First-principles data

With PET-MAD, on structures that it relaxed and DFT didn't, we obtain for the (10-11) surface of LiPd [P-6m2] (remark: on the Li side of (10−11), next to Pd) an E$_{ads}$(dissociated H$_2$, adjacent fragments, MLIP//MLIP) of -1.68 eV.